First-principles data

| Crystal | Space group | Case | Functional | Remark | ε(0) | experiment |
|---|---|---|---|---|---|---|
| alpha-cristobalite SiO2 | P41212 | - | DFT-PBEsol | - | 4.1 | static permittivity 3.81 (cristobalite, ceramic, microwave frequency) |
| magnesium cadmium zinc telluride (Mg2CdZnTe4) | Pmm2 | +3.38% shear strain between [010] and [100] | DFT-PBEsol | - | 9.7 | - |
| strontium zirconium oxide (Sr6ZrO8) | Fm-3m | - | r2SCAN+D3(BJ) | - | 13.3 | - |
| sodium strontium aluminum hydride (NaSrAlH6) | F-43m | - | DFT-r2SCAN | - | 11.2 | - |
| sodium lead sulfide (Na2Pb2S3) | C2/m | +0.75% uniaxial strain along [001] | DFT-PBEsol | - | 38.4 | - |
| K2SO3 | P-3m1 | - | DFT-PBEsol | - | 8.4 | - |
| rubidium indium bismuth iodide (Rb2InBiI6) | R-3 | - | DFT-r2SCAN | doubtful | 20.6 | - |
| RbLi2InBr4Cl2 | P-1 | - | DFT-r2SCAN | - | 7.1 | - |
| Zn3AsBr3 | Pm | - | DFT-r2SCAN | - | 8.6 | - |
| K2TiTeO6 | Fm-3m | - | LDA+U | - | 29.7 | - |
| Cu3TaS2Te2 | Cmm2 | -1.5% uniaxial strain along [010] | DFT-r2SCAN | - | 7.6 | - |
| strontium oxide (SrO2) | Cmcm | - | DFT-r2SCAN | - | 6.4 | - |
| scandium indium gold oxide (ScIn2AuO6) | P-1 | - | DFT-r2SCAN | - | 18.6 | - |
| Cd2Br3Cl3 | C2 | at 1.5 GPa | DFT-r2SCAN | - | 8.1 | - |
| cesium rubidium calcium hydride (CsRbCaH4) | I4mm | - | DFT-PBEsol | - | 9.5 | - |
| magnesium gallium bismuth oxide (Mg2GaBiO6) | R3 | -4.5% biaxial strain in the (10-10) plane | DFT-r2SCAN | - | 12.2 | - |